Formula	Symmetry	Method	Result
Ba$_{8}$RhIn$_{2}$	C2/m	r2SCAN	ΔE$_{f}$ -0.28 eV/atom
ordered InAs$_{0.25}$P$_{0.75}$	P$\bar{4}$3m	HSE06	theoretical direct band gap 1.15 eV; theoretical E$_{gap}$ with SO coupling 1.10 eV
Y$_{6}$Ir$_{5}$Pd	Immm	r2SCAN	free-carrier plasma energy without interband screening 4.47 eV; minimum unscreened ħω_p over polarizations 3.48 eV; energy of the lowest plasmon mode 10.98 eV; localised surface plasmon Q factor (−ε$_{1}$/ε$_{2}$) for 633 nm light 0.75; solar energy absorption of an opaque layer 37 %; light transmittance τ$_{v}$ of a 10 nm layer 45 %
AmOF	R-3m	r²SCAN shifted to the HSE06 gap	long-wavelength index of refraction 1.90; optical dielectric constant 3.62; optical constant n at 589 nm 1.94; static electronic birefringence 0.039; optical anisotropy Δn (589 nm) 0.054; Abbe number (ν$_{d}$) 31
CaCrO$_{2}$I	C2/m	r²SCAN+U shifted to the HSE06 gap	index of refraction at 589 nm for light polarized 30° from the c-axis 2.01; refractive index for 589 nm light polarised parallel to the b-axis 2.03; refractive index n at 44° from [100] (λ = 589 nm) 2.08
Pb$_{3}$Cu$_{3}$(PO$_{4}$)$_{4}$	C2/c	r²SCAN+U	magnetization 0.033 T
VMoN$_{2}$	P6$_{3}$/mmc	r2SCAN	Re(ε) at 633 nm 1.5; optical dielectric constant (imaginary part, 633 nm) 16
Y$_{3}$Ir$_{2}$Zn$_{9}$	Immm	r2SCAN	⟨V$_{Bader}$⟩(Y) 15.5 Å3; ⟨V$_{Bader}$⟩(Ir) 23.2 Å3; ⟨V$_{Bader}$⟩(Zn) 16.4 Å3
Ca$_{2}$NbMoO$_{6}$	P2$_{1}$/c	r²SCAN+U	second-order elastic constant C$_{46}$ 6.5 GPa
BaNpF$_{6}$	Fm$\bar{3}$m	r2SCAN	theoretical direct band gap 2.09 eV; theoretical E$_{gap}$ with SO coupling 1.97 eV
Y$_{2}$Pt$_{2}$Zn$_{15}$	R$\bar{3}$m	r2SCAN	average Y Bader charge 1.69 e; average Pt Bader charge -1.07 e; average Zn Bader charge -0.08 e
EuZrI6	C2/c	r²SCAN+rVV10	magnetic moment per atom 0.88 μ_B/atom